Compound & Symmetry & Case & Functional & Remark & Result \\
\hline
baddeleyite (zirconia) & - & O-site As (As$_{O}$), defect charge -1, O site with CN = 3, host d(O–Zr) = 2.05–2.16 Å & DFT-r2SCAN & such values missed their lab check & O 1s E$_{B}$(defective) − E$_{B}$(pristine) in the initial-state picture for an atom 2.7 Å from the defect centre -0.43 eV; initial-state ΔE$_{B}$(O 1s), defective minus perfect crystal, for a single atom 2.8 Å from the defect centre (lower signed value of 2 site types there) -0.35 eV; initial-state ΔE$_{B}$(O 1s) w.r.t. perfect crystal (one atom at r = 2.8 Å from defect center, higher-valued of 2 site types at this r) -0.23 eV; initial-state ΔE$_{B}$(O 1s), defective minus perfect crystal, for a single atom 2.9 Å from the defect centre (lower signed value of 2 site types there) -0.35 eV; mean O 1s BE shift vs. defect-free bulk in the initial-state approximation (2 atoms 2.9 Å from the defect centre, higher-valued of 2 groups at this distance) -0.28 eV; O 1s E$_{B}$(defective) − E$_{B}$(pristine) in the initial-state picture for an atom 3.0 Å from the defect centre -0.09 eV \\
sapphire (alumina) & - & vacancy–Mg complex (V$_{O}$–Mg$_{Al}$), charge state -1 & DFT-r2SCAN & such values missed their lab check & O 1s E$_{B}$(defective) − E$_{B}$(pristine) in the initial-state picture for an atom 2.2 Å from the defect centre -0.79 eV; O 1s E$_{B}$(defective) − E$_{B}$(pristine) in the initial-state picture for an atom 2.3 Å from the defect centre -0.88 eV; initial-state O 1s core-level shift (CLS) in binding energy vs. pristine bulk, mean over 2 atoms 2.4 Å from the defect centre -0.98 eV; O 1s E$_{B}$(defective) − E$_{B}$(pristine) in the initial-state picture for an atom 2.7 Å from the defect centre -0.21 eV; initial-state ΔE$_{B}$(O 1s), defective minus perfect crystal, for a single atom 2.9 Å from the defect centre (lower signed value of 2 site types there) -0.36 eV; initial-state ΔE$_{B}$(O 1s) w.r.t. perfect crystal (one atom at r = 2.9 Å from defect center, higher-valued of 2 site types at this r) -0.30 eV \\
monoclinic hafnium oxide & - & O-site Br (Br$_{O}$), defect charge +3, O site with CN = 3, host d(O–Hf) = 2.04–2.14 Å & DFT-r2SCAN & such values missed their lab check & O 1s E$_{B}$(defective) − E$_{B}$(pristine) in the initial-state picture for an atom 3.0 Å from the defect centre 0.59 eV; O 1s E$_{B}$(defective) − E$_{B}$(pristine) in the initial-state picture for an atom 3.2 Å from the defect centre 0.46 eV; initial-state ΔE$_{B}$(O 1s), defective minus perfect crystal, for a single atom 3.4 Å from the defect centre (lower signed value of 2 site types there) 0.50 eV; initial-state ΔE$_{B}$(O 1s) w.r.t. perfect crystal (one atom at r = 3.4 Å from defect center, higher-valued of 2 site types at this r) 0.60 eV; O 1s E$_{B}$(defective) − E$_{B}$(pristine) in the initial-state picture for an atom 4.2 Å from the defect centre 1.01 eV; O 1s E$_{B}$(defective) − E$_{B}$(pristine) in the initial-state picture for an atom 4.3 Å from the defect centre 0.97 eV \\
HZO & No. 7 & H–Ga complex (H$_{i}$–Ga$_{Hf}$), polar orthorhombic phase, alternating Hf/Zr (001) layers, charge state 0 & DFT-r2SCAN & such values missed their lab check & initial-state O 1s core-level binding energy shift relative to the pristine crystal, averaged over 2 atoms at 3.0 Å from the defect center (lower value of 2 inequivalent site types at that distance) 0.01 eV; initial-state ΔE$_{B}$(O 1s) w.r.t. perfect crystal (one atom at r = 3.0 Å from defect center, higher-valued of 2 site types at this r) 0.07 eV; O 1s E$_{B}$(defective) − E$_{B}$(pristine) in the initial-state picture for an atom 3.6 Å from the defect centre 0.00 eV; O 1s E$_{B}$(defective) − E$_{B}$(pristine) in the initial-state picture for an atom 3.8 Å from the defect centre 0.18 eV; O 1s E$_{B}$(defective) − E$_{B}$(pristine) in the initial-state picture for an atom 5.1 Å from the defect centre 0.14 eV \\
sinoite (disilicon dinitride oxide) & - & Si-site P (P$_{Si}$), charge state +1 & DFT-r2SCAN & such values missed their lab check & O 1s E$_{B}$(defective) − E$_{B}$(pristine) in the initial-state picture for an atom 1.6 Å from the defect centre 1.84 eV; initial-state N 1s core-level shift (CLS) in binding energy vs. pristine bulk, mean over 3 atoms 1.6 Å from the defect centre 1.72 eV; initial-state N 1s core-level shift (CLS) in binding energy vs. pristine bulk, mean over 2 atoms 3.2 Å from the defect centre 0.70 eV; O 1s E$_{B}$(defective) − E$_{B}$(pristine) in the initial-state picture for an atom 3.3 Å from the defect centre 0.70 eV; N 1s E$_{B}$(defective) − E$_{B}$(pristine) in the initial-state picture for an atom 3.4 Å from the defect centre 0.70 eV \\
rutile tin dioxide & - & Ta–Al complex (Ta$_{Sn}$–Al$_{Sn}$), charge state 0 & DFT-r2SCAN & such values missed their lab check & initial-state O 1s core-level shift (CLS) in binding energy vs. pristine bulk, mean over 2 atoms 1.3 Å from the defect centre 0.13 eV; initial-state O 1s core-level shift (CLS) in binding energy vs. pristine bulk, mean over 2 atoms 2.4 Å from the defect centre -0.37 eV; initial-state O 1s core-level shift (CLS) in binding energy vs. pristine bulk, mean over 2 atoms 2.6 Å from the defect centre 0.29 eV; initial-state O 1s core-level shift (CLS) in binding energy vs. pristine bulk, mean over 2 atoms 3.3 Å from the defect centre -0.48 eV; initial-state O 1s core-level shift (CLS) in binding energy vs. pristine bulk, mean over 2 atoms 3.4 Å from the defect centre 0.08 eV; initial-state O 1s core-level shift (CLS) in binding energy vs. pristine bulk, mean over 2 atoms 4.0 Å from the defect centre 0.01 eV \\
α-quartz silica & - & H–vacancy complex (H$_{i}$–V$_{Si}$), charge state -1 & DFT-r2SCAN & such values missed their lab check & O 1s BE shift vs. defect-free bulk in the initial-state approximation (single atom 3.4 Å from the defect centre, 2nd highest in value of 3 environments at this distance) -0.91 eV; oxygen 1s initial-state core-level shift (CLS) in binding energy with respect to the pristine crystal, for the one atom with the highest value among 3 inequivalent types 3.4 Å from the center of the defect -0.50 eV; initial-state ΔE$_{B}$(O 1s), defective minus perfect crystal, for a single atom 3.6 Å from the defect centre (lower signed value of 2 site types there) -1.29 eV; initial-state ΔE$_{B}$(O 1s) w.r.t. perfect crystal (one atom at r = 3.6 Å from defect center, higher-valued of 2 site types at this r) -1.00 eV; initial-state ΔE$_{B}$(O 1s), defective minus perfect crystal, for a single atom 3.7 Å from the defect centre (lower signed value of 2 site types there) -1.26 eV; initial-state ΔE$_{B}$(O 1s) w.r.t. perfect crystal (one atom at r = 3.7 Å from defect center, higher-valued of 2 site types at this r) -0.50 eV \\
beta-Ga2O3 & C2/m & C on O's site next to interstitial H, charge +1, on the O site with 3 Ga at 1.84 to 1.94 Å & DFT-r2SCAN & such values missed their lab check & O 1s E$_{B}$(defective) − E$_{B}$(pristine) in the initial-state picture for an atom 1.7 Å from the defect centre 1.68 eV; O 1s E$_{B}$(defective) − E$_{B}$(pristine) in the initial-state picture for an atom 2.0 Å from the defect centre 2.45 eV; O 1s E$_{B}$(defective) − E$_{B}$(pristine) in the initial-state picture for an atom 2.2 Å from the defect centre 0.12 eV; O 1s E$_{B}$(defective) − E$_{B}$(pristine) in the initial-state picture for an atom 2.3 Å from the defect centre 1.08 eV; initial-state O 1s core-level shift (CLS) in binding energy vs. pristine bulk, mean over 2 atoms 3.7 Å from the defect centre 0.34 eV; O 1s E$_{B}$(defective) − E$_{B}$(pristine) in the initial-state picture for an atom 4.0 Å from the defect centre 0.59 eV \\
bixbyite In2O3 & Ia-3 & Si on In's site next to a vacancy of O, charge +3, on the In site with 6 O at 2.13 to 2.23 Å & DFT-r2SCAN & such values missed their lab check & O 1s E$_{B}$(defective) − E$_{B}$(pristine) in the initial-state picture for an atom 1.4 Å from the defect centre 1.31 eV; O 1s E$_{B}$(defective) − E$_{B}$(pristine) in the initial-state picture for an atom 1.7 Å from the defect centre 1.45 eV; O 1s E$_{B}$(defective) − E$_{B}$(pristine) in the initial-state picture for an atom 1.9 Å from the defect centre 1.55 eV; O 1s E$_{B}$(defective) − E$_{B}$(pristine) in the initial-state picture for an atom 2.8 Å from the defect centre 1.26 eV; initial-state ΔE$_{B}$(O 1s), defective minus perfect crystal, for a single atom 3.1 Å from the defect centre (lower signed value of 2 site types there) 0.48 eV; initial-state ΔE$_{B}$(O 1s) w.r.t. perfect crystal (one atom at r = 3.1 Å from defect center, higher-valued of 2 site types at this r) 1.48 eV \\
InGaZnO4 & P2/m & Y on Ga's site, Ga and Zn ordered in rows, charge 0 & DFT-r2SCAN & such values missed their lab check & initial-state O 1s core-level shift (CLS) in binding energy vs. pristine bulk, mean over 3 atoms 2.1 Å from the defect centre -0.33 eV; O 1s E$_{B}$(defective) − E$_{B}$(pristine) in the initial-state picture for an atom 2.2 Å from the defect centre -0.22 eV; O 1s E$_{B}$(defective) − E$_{B}$(pristine) in the initial-state picture for an atom 2.3 Å from the defect centre -0.11 eV; initial-state O 1s core-level shift (CLS) in binding energy vs. pristine bulk, mean over 4 atoms 4.0 Å from the defect centre -0.14 eV \\
anatase (titanium dioxide) & - & Ti-site Mg (Mg$_{Ti}$), charge state -2 & DFT-r2SCAN & such values missed their lab check & initial-state O 1s core-level shift (CLS) in binding energy vs. pristine bulk, mean over 4 atoms 2.0 Å from the defect centre -0.50 eV; initial-state O 1s core-level shift (CLS) in binding energy vs. pristine bulk, mean over 2 atoms 2.1 Å from the defect centre -0.53 eV; O 1s E$_{B}$(defective) − E$_{B}$(pristine) in the initial-state picture for an atom 3.9 Å from the defect centre -0.13 eV \\
Cu2O & Pn-3m & interstitial H next to interstitial H, charge 0 & DFT-r2SCAN & such values missed their lab check & O 1s E$_{B}$(defective) − E$_{B}$(pristine) in the initial-state picture for an atom 1.5 Å from the defect centre -0.11 eV; O 1s E$_{B}$(defective) − E$_{B}$(pristine) in the initial-state picture for an atom 3.5 Å from the defect centre -0.15 eV; initial-state ΔE$_{B}$(O 1s), defective minus perfect crystal, for a single atom 3.6 Å from the defect centre (lower signed value of 2 site types there) -0.23 eV; initial-state ΔE$_{B}$(O 1s) w.r.t. perfect crystal (one atom at r = 3.6 Å from defect center, higher-valued of 2 site types at this r) -0.03 eV \\
rutile GeO2 & P42/mnm & vacancy of O, charge +2 & DFT-r2SCAN & such values missed their lab check & initial-state O 1s core-level shift (CLS) in binding energy vs. pristine bulk, mean over 2 atoms 3.2 Å from the defect centre 0.46 eV; O 1s E$_{B}$(defective) − E$_{B}$(pristine) in the initial-state picture for an atom 3.9 Å from the defect centre 1.04 eV \\
HfSiO4 & I41/amd & Sb on Hf's site, charge -1 & DFT-r2SCAN & such values missed their lab check & initial-state O 1s core-level shift (CLS) in binding energy vs. pristine bulk, mean over 4 atoms 2.2 Å from the defect centre -0.59 eV; initial-state O 1s core-level shift (CLS) in binding energy vs. pristine bulk, mean over 4 atoms 2.4 Å from the defect centre -0.55 eV \\
wurtzite ZnO & P63mc & vacancy of O next to a vacancy of Zn, charge 0 & DFT-r2SCAN & such values missed their lab check & initial-state O 1s core-level shift (CLS) in binding energy vs. pristine bulk, mean over 2 atoms 2.6 Å from the defect centre -1.21 eV; O 1s E$_{B}$(defective) − E$_{B}$(pristine) in the initial-state picture for an atom 2.7 Å from the defect centre -1.19 eV; O 1s E$_{B}$(defective) − E$_{B}$(pristine) in the initial-state picture for an atom 3.8 Å from the defect centre 0.39 eV; O 1s E$_{B}$(defective) − E$_{B}$(pristine) in the initial-state picture for an atom 4.1 Å from the defect centre 0.44 eV \\
cubic scandium oxide & - & O-site N (N$_{O}$), charge state -1 & DFT-r2SCAN & such values missed their lab check & initial-state O 1s core-level shift (CLS) in binding energy vs. pristine bulk, mean over 4 atoms 2.8 Å from the defect centre -0.32 eV; O 1s E$_{B}$(defective) − E$_{B}$(pristine) in the initial-state picture for an atom 2.9 Å from the defect centre -0.32 eV; initial-state O 1s core-level shift (CLS) in binding energy vs. pristine bulk, mean over 2 atoms 3.2 Å from the defect centre -0.27 eV; initial-state O 1s core-level shift (CLS) in binding energy vs. pristine bulk, mean over 2 atoms 3.3 Å from the defect centre -0.28 eV; initial-state O 1s core-level shift (CLS) in binding energy vs. pristine bulk, mean over 2 atoms 3.4 Å from the defect centre -0.26 eV; O 1s E$_{B}$(defective) − E$_{B}$(pristine) in the initial-state picture for an atom 4.3 Å from the defect centre -0.32 eV \\
magnesium oxide & No. 225 & Mg-site Ge (Ge$_{Mg}$), charge state 0 & DFT-r2SCAN & such values missed their lab check & initial-state O 1s core-level shift (CLS) in binding energy vs. pristine bulk, mean over 6 atoms 2.2 Å from the defect centre 0.12 eV \\